## unpassivated In0.5Ga0.5As(110) surface, etch step (*As)(*Br)GaBr2 → the surface without it + GaBr3(g) (GaBr3 leaving; once the site has reacted with 3 Br2), A_cell = 1.46 nm²
r²SCAN+rVV10 results
remark: the alloy is an ordered stand-in
change in the cell's outward dipole (after the step, with any gaseous product gone, from the surface before the step): 0.36 e Å

## Si(111), with one H on each top Si atom, etch step Br2(g) → Br (on a further Si) + Br (on a further Si), with the surface's Si-Si parted, and Si-H formed (the first reaction of Br2 near the Ge-Si back bond of (*Si)GeBr3), 1.15 nm² cell
r²SCAN+rVV10 results
change in the cell's outward dipole (at the transition state, from the surface before the step): -0.53 e Å
Hirshfeld charge of the reacting Si atom (at the transition state): 0.01 e
Hirshfeld charge of the reacting Ge atom (at the transition state): 0.24 e
change in the cell's outward dipole (with the products adsorbed, from the surface before the step): -0.32 e Å

## (10-10) surface of AlN, otherwise clean, reaction SiH2Cl2(g) + NH2* → NH(SiH2Cl)* + HCl(g) (exchange with a surface group; the two bonds swap partners) at a surface Al atom, H on an adjacent N atom, 1.23 nm² surface cell
r²SCAN+rVV10 results
remark: the reference surface relaxed to a lower form; the surface rearranged as it relaxed
change in the cell's outward dipole (after the step, with any gaseous product gone, from the surface before the step): -0.36 e Å

## amorphous Si3N4 with 4.3 NH2 and 4.3 NH per nm², etch step (*N)2SiF2 + HF(g) + HF(g) → (*N)SiF3 + *NH + HF(g) (HF breaking the Si-N back bond, with a second HF as the proton's relay; once the site has reacted with 1 HF; the site also has a dative bond to *NH), at the Si that starts bonded to F at 1.64, F at 1.68, N at 1.86, N at 1.96 and N at 1.96 Å, whose 1.86 Å bond breaks, 1.16 nm² cell
r²SCAN+rVV10 results
remark: one patch of a glass that a learned potential made; one site of one small amorphous model; other bonds change too; the saddle covers only a later part of the step; the surface is metastable, as it has a lower form
change in the cell's outward dipole (at the transition state, from the surface before the step): -0.91 e Å
Hirshfeld charge of the reacting N atom (at the transition state): -0.20 e
Hirshfeld charge of the reacting Si atom (at the transition state): 0.57 e

## Cl-covered Si0.5Ge0.5(100) surface (2×1, 1 Cl on each dimer atom), etch step (*Si)GeCl3 → *SiCl + GeCl2(g) (GeCl2 leaving; once the site has reacted with 2 Cl2), at the Ge that starts bonded to Cl at 2.18, Cl at 2.18, Cl at 2.20, Cl at 2.77 and Si at 2.53 Å, whose 2.18 Å bond breaks, whose 2.53 Å bond breaks, 1.22 nm² cell
r²SCAN+rVV10 results
remark: includes the strain of a crowded layer; may include the relief of strain in an etched pit; one random arrangement of the alloy; other bonds change too
change in the cell's outward dipole (after the step, with any gaseous product gone, from the surface before the step): 0.16 e Å

## unpassivated GaP(110) surface, etch step *PH2 + *PH → *P + PH3(g) (PH3 forming from PH2 and a neighbouring PH; once the site has reacted with 3 HCl), A_cell = 1.25 nm²
r²SCAN+rVV10 results
change in the cell's outward dipole (at the transition state, from the surface before the step): -0.01 e Å

## Ge(100)-(2×1) fully covered by SH–Ge–Ge–H dimers, all oriented the same way within the row, etch step (*Ge)2(*GeH)Ge(SH) + HCl(g) → (*Ge)2(*GeH)GeCl + H2S(g) (HCl replacing SH), the Ge atom with initial neighbours S 2.27 Å, Ge 2.45 Å, Ge 2.46 Å, Ge 2.51 Å, cleaving its 2.27 Å bond, 1.28 nm² slab cell
r²SCAN+rVV10 results
change in the cell's outward dipole (at the transition state, from the surface before the step): 0.15 e Å
Hirshfeld charge of the reacting Ge atom (at the transition state): 0.11 e
Hirshfeld charge of the reacting S atom (at the transition state): 0.09 e
Hirshfeld charge of the reacting Cl atom (at the transition state): -0.25 e
Hirshfeld charge of the reacting H atom (at the transition state): 0.07 e
change in the cell's outward dipole (after the step, with any gaseous product gone, from the surface before the step): -0.05 e Å

## hydroxylated α-Al2O3(0001) with 15.3 bridging OH per nm², reaction O-AlMeCl* + N2O → O-AlCl(OMe)* + N2 (oxidant's insertion; following O-H* + AlMe2Cl → O-AlMeCl* + CH4; the grafted Al is bonded to one O and two OH of the surface), A_cell = 1.37 nm²
r²SCAN+rVV10 results
change in the cell's outward dipole (after the step, with any gaseous product gone, from the surface before the step): 0.15 e Å

## α-cristobalite SiO2(101) with 4.9 NH2 per nm², etch step (*O)3Si(NH2) + HF(g) → (*O)3SiF + NH3(g) (HF replacing NH2), 1.63 nm² cell
r²SCAN+rVV10 results
remark: the surface is metastable, as it has a lower form
change in the cell's outward dipole (after the step, with any gaseous product gone, from the surface before the step): -0.37 e Å